Computed values

Y-Ni-Sn compound YNi3Sn2 (space group P-62m, no. 189), (10-10) slab by r2SCAN (remark: on (10−10), C next to Sn and Y, H to Ni and Y) -> r2SCAN dissociative adsorption energy of CH4 (adjacent fragments) 0.20 eV
SrHfO3 (space group Cmcm), (001) surface by r2SCAN+rVV10 (remark: from the mean of two faces 1.6 eV apart; the crystal distorts in a learned potential) -> semi-local DFT electron affinity (EA) 0.61 eV, ionization potential (semilocal DFT) 5.21 eV
Pr2BeSb4 (praseodymium beryllium antimonide) (space group P-4m2, no. 115) by r2SCAN -> modulus of rigidity (G) 34 GPa, Young modulus 87 GPa
Zr4CuGe (zirconium copper germanide) (space group P4/mcc, no. 124) by r2SCAN -> bulk modulus B 119 GPa
Ag3GeO4 (space group C2, no. 5) by r2SCAN -> density ρ 6.55 g/cm³, ΔE vs. competing phases 93 meV/atom, cohesive energy per atom 3.67 eV/atom, density of states at the Fermi energy 0.32 per eV per atom
AlZr6N4 (space group Cmcm), (001) surface by learned potential, on a structure that it relaxed and DFT didn't -> MLIP adsorption energy of CO at the MLIP-relaxed geometry, without DFT relaxation -2.84 eV
AuPN2 (space group Fdd2, no. 43) by r2SCAN -> net magnetic moment μ 0.00 μB per atom
Fe2GeSi (space group P4/mmm) by r2SCAN -> atomic volume 10.9 Å³/atom
LaAgO2 (lanthanum silver oxide) (space group R-3m, no. 166) by the study of doping limits (r2SCAN, against HSE06's band edges) -> VBM-referenced Fermi energy at the hole-doping limit 0.75 eV
CaLa12Ag3Ge4S28 (space group P3, no. 143) by r2SCANh (remark: the magnetic order is undecided) -> net magnetic moment μ 0.02 μB per atom
Mg2PN3 (space group Cmc21, no. 36), Cr_P by r2SCAN, against HSE06's band edges -> donor ionization energy ΔED from the conduction band edge 4.06 eV, defect acceptor level above the valence band edge 2.44 eV, depth of the defect's deepest level from the nearer band edge 2.44 eV
La2Ni12P7 (lanthanum nickel phosphide) (space group P-6, no. 174) by r2SCAN -> density ρ 7.39 g/cm³, ΔE vs. competing phases 60 meV/atom, cohesive energy per atom 4.92 eV/atom, density of states at the Fermi energy 0.44 per eV per atom
BaSn2P2 (barium tin phosphide) (space group R-3m, no. 166) by r2SCAN -> ΔHf -0.59 eV/atom
CuZn2AlSe4 (copper zinc aluminum selenide) (space group I-42m, no. 121), C_i by r2SCAN, against HSE06's band edges -> donor ionization energy ΔED from the conduction band edge 1.30 eV, defect acceptor level above the valence band edge 1.62 eV, depth of the defect's deepest level from the nearer band edge 0.94 eV
FeNi12Si3 (iron nickel silicide) (space group P4/mmm, no. 123) by r2SCAN -> average formation energy E_f for a vacancy set 1.47 eV
spinel HgCr2O4, (100) slab by r2SCAN+rVV10 -> semi-local DFT electron affinity (EA) 4.61 eV, ionization potential (semilocal DFT) 5.35 eV